compound & symmetry & case & method & CBM effective mass [m_e] & measured \\
\hline
orthorhombic Pb$_3$Mg$_2$S$_3$Se$_2$ & Imm2, #44 & P = 4 GPa & DFT (r2SCAN) & 0.29 & - \\
cubic krypton & Im$\bar{3}$m, #229 & P = 2 GPa & LDA+SOC & 0.40 & Kr (solid, Fm-3m) at ambient pressure: electron mass = 0.5 m_e (from Wannier series of methyl iodide impurity, impurity absorption spectra) \\